DFT results

| Crystal | System | Method | Result |
|---|---|---|---|
| gaseous GaF3(NHMe2) | name: (dimethylamine)trifluorogallium | ωB97M-V//ωB97X-D3(BJ) | N 2p character of the orbital vacated on vertical ionization 45 %; F 2p character of the orbital vacated on vertical ionization 25 %; H 1s character of the orbital vacated on vertical ionization 15 %; C 2p character of the orbital vacated on vertical ionization 9 %; r.m.s. radius of the orbital that loses an electron on vertical ionisation 1.9 Å |
| gaseous ZrF2(NMe2)2 | name: bis(dimethylamido)difluorozirconium | ωB97M-V//ωB97X-D3(BJ) | N 2p character of the orbital vacated on vertical ionization 67 %; H 1s character of the orbital vacated on vertical ionization 17 %; Zr 4d character of the orbital vacated on vertical ionization 8 %; r.m.s. radius of the orbital that loses an electron on vertical ionisation 1.5 Å |
| gaseous Ga(NEtMe)2 | name: bis(ethylmethylamido)gallium | ωB97M-V//ωB97X-D3(BJ) | N 2p character of the orbital vacated on vertical ionization 31 %; Ga 4s character of the orbital vacated on vertical ionization 27 %; Ga 4p character of the orbital vacated on vertical ionization 23 %; H 1s character of the orbital vacated on vertical ionization 7 %; C 2p character of the orbital vacated on vertical ionization 5 %; vacated-MO fraction outside the free atoms' occupied AO shells (vertical ionization) 5 % |
| gaseous Cu(NEtMe) | name: (ethylmethylamido)copper | ωB97M-V//ωB97X-D3(BJ) | N 2p character of the orbital vacated on vertical ionization 69 %; H 1s character of the orbital vacated on vertical ionization 16 %; Cu 3d character of the orbital vacated on vertical ionization 5 %; r.m.s. radius of the orbital that loses an electron on vertical ionisation 1.6 Å |
| gaseous TaCl4(NHMe) | name: tetrachloro(methylamido)tantalum | ωB97M-V//ωB97X-D3(BJ) | N 2p character of the orbital vacated on vertical ionization 62 %; Cl 3p character of the orbital vacated on vertical ionization 17 %; H 1s character of the orbital vacated on vertical ionization 9 %; Ta 5d character of the orbital vacated on vertical ionization 7 %; r.m.s. radius of the orbital that loses an electron on vertical ionisation 1.9 Å |
| gaseous NF | name: nitrogen monofluoride | ωB97M-V//ωB97X-D3(BJ) | N 2p character of the orbital vacated on vertical ionization 78 %; F 2p character of the orbital vacated on vertical ionization 21 %; r.m.s. radius of the orbital that loses an electron on vertical ionisation 1.0 Å |
| gaseous HNEtMe | name: ethylmethylamine | ωB97M-V//ωB97X-D3(BJ) | N 2p character of the orbital vacated on vertical ionization 71 %; H 1s character of the orbital vacated on vertical ionization 19 %; N 2s character of the orbital vacated on vertical ionization 5 %; C 2p character of the orbital vacated on vertical ionization 5 %; r.m.s. radius of the orbital that loses an electron on vertical ionisation 1.4 Å |
| gaseous Al(NH2)3 | name: triamidoaluminium | ωB97M-V//ωB97X-D3(BJ) | N 2p character of the orbital vacated on vertical ionization 99 %; r.m.s. radius of the orbital that loses an electron on vertical ionisation 1.9 Å |
| gaseous Ga(NH2)3 | name: triamidogallium | ωB97M-V//ωB97X-D3(BJ) | N 2p character of the orbital vacated on vertical ionization 98 %; r.m.s. radius of the orbital that loses an electron on vertical ionisation 1.9 Å |
| gaseous AlH2(NCO) | name: dihydrido(isocyanato)aluminium | ωB97M-V//ωB97X-D3(BJ) | N 2p character of the orbital vacated on vertical ionization 39 %; H 1s character of the orbital vacated on vertical ionization 29 %; O 2p character of the orbital vacated on vertical ionization 23 %; Al 3p character of the orbital vacated on vertical ionization 5 %; r.m.s. radius of the orbital that loses an electron on vertical ionisation 2.2 Å |
| gaseous iPr-fmd | name: the neutral radical of the N,N'-diisopropylformamidinato ligand | ωB97M-V//ωB97X-D3(BJ) | N 2p character of the orbital vacated on vertical ionization 83 %; C 2p character of the orbital vacated on vertical ionization 12 %; r.m.s. radius of the orbital that loses an electron on vertical ionisation 1.9 Å |
| gaseous Si(NEtMe)(OMe)3 | name: (ethylmethylamino)trimethoxysilane | ωB97M-V//ωB97X-D3(BJ) | N 2p character of the orbital vacated on vertical ionization 68 %; H 1s character of the orbital vacated on vertical ionization 13 %; C 2p character of the orbital vacated on vertical ionization 8 %; O 2p character of the orbital vacated on vertical ionization 6 %; r.m.s. radius of the orbital that loses an electron on vertical ionisation 1.6 Å |